Simulation summary

At the PET-OMat-S (machine-learned potential) level, Ti₃Se₄ (space group No. 12) shows a volume per atom of 19.8 Å³ per atom.
According to PET-OMAD-S (machine-learned potential), Cu₂ZrBi₂ (space group No. 164) has an enthalpy of formation of -0.11 eV/atom.
According to MACE-MPA-0 (machine-learned potential), Pd₄Ni₃ (space group No. 166) (under biaxial strain of +2% in the (0001) plane) has a volume per atom of 14.0 Å³ per atom.
According to LDA, Cu₂CdZn₂O₅ (space group No. 160) has a density of states within about 0.2 eV of the Fermi energy of 0.577 states/eV per atom.
At the GGA-PBE level, ordered Y₂Al₀.₅Ga₀.₅N₃ (space group No. 8) (in the In₄AlGaN₆ lattice) (remark: doubtful) shows a hole effective mass (harmonic mean over directions) of 2.054 m_0.
According to GGA-PBE, arsenopyrite (FeAsS) (under biaxial strain of -1.5% in the (100) plane) (remark: doubtful; without LO-TO splitting) has a highest phonon wavenumber at q = 0 (without LO–TO splitting) of 467 1/cm.
At the MACE-MPA-0 (machine-learned potential) level, cubic SrF₂ (under biaxial strain of +2.4% in the (110) plane) shows a strain energy E_s of 6.705 meV per atom and a half-trace of the in-plane stress tensor (compression negative) of 2.544 GPa.
At the revPBE level, ordered Ge₀.₅Si₂.₅N₄ (space group No. 6) shows a calculated smallest valence-to-conduction band gap at the same k-point of 4.149 eV.
At the RPBE level, a sheet of Nb₂SnMoS₈ shows an electron work function of 5.80 eV.
According to GGA-PBE, AuInSn₃ (space group No. 9) has a cell length a of 12.23 Å, a unit cell dimension b of 6.721 Å, a c of 6.394 Å, a D_calc of 8.442 g/cc, an avg. NN distance r_NN of 2.904 Å and a conventional unit cell angle β of 90.26 deg.
According to GGA-PBEsol, MgNb2O5 (space group Cmcm) has an enthalpy of formation of -2.61 eV/atom.
At the GGA-PBE level, HfMgZn4 (space group Pmma) shows a cell length a of 5.258 Å, a unit cell dimension b of 5.186 Å, a c of 7.295 Å, a D_calc of 7.752 g/cc, an avg. NN distance r_NN of 2.712 Å and a shortest bond length from Hf to its first coordination sphere of 2.962 Å.
At the r²SCANh level, ordered Mg₀.₅Zn₀.₅S₀.₅Se₀.₅ (space group No. 25) shows a calculated smallest valence-to-conduction band gap at the same k-point of 3.144 eV.
At the GGA-PBEsol level, MnS2 (space group Pa-3) (remark: doubtful: it includes the strain energy of another functional's geometry) shows an enthalpy of formation of -0.60 eV/atom. In experiments on MnS2 (hauserite, Pa-3), the formation enthalpy is -0.7732 eV/atom (298.15 K).
At the GGA-PBEsol level, MgAg2 (space group Cmcm) (at 8 GPa) shows a maximum first-shell Mg–neighbour separation r_max of 2.987 Å and a volume change of -7.318 %.
According to r²SCAN+rVV10, Mg7MnAs4 (space group P-42m) (at 3 GPa) (remark: doubtful) has a net spin moment of 0.16 μ_B/atom.
According to GGA-PBE, Li₂HfMoO₆ (space group No. 5) has a frequency of the lowest Γ-point optical mode (negative values denote imaginary frequencies) of 76.39 1/cm.
At the SevenNet-0 (machine-learned potential) level, AsTaO₄ (space group No. 52) shows a volume per atom of 13.8 Å³ per atom.
At the MACE-MPA-0 (machine-learned potential) level, MoMnN (space group No. 119) shows an enthalpy of formation of -0.28 eV/atom.
According to LDA, HfVSiGe (space group No. 8) has a density of states within about 0.4 eV of the Fermi energy of 0.742 states/eV per atom.
According to PET-MAD-S 1.6+D3(BJ) (machine-learned potential), ordered Cd₀.₆Hg₀.₄S₀.₆Se₀.₄ (space group No. 160) has an enthalpy of formation of -0.58 eV/atom.
At the GGA-PBE level, Hf₂ZrSi₃N₈ (space group No. 1) shows a hole effective mass (harmonic mean over directions) of 1.551 m_0.
According to GGA-PBEsol, KLaHf₂O₆ (space group No. 123) (at a pressure of 6 GPa) has a frequency of the lowest Γ-point optical mode (negative values denote imaginary frequencies) of -28.02 1/cm.
According to MACE-MPA-0 (machine-learned potential), ordered Ge₀.₇₅Si₀.₂₅ (space group No. 12) (+3% uniaxial deformation along [001]) has a volume per atom of 22.8 Å³ per atom.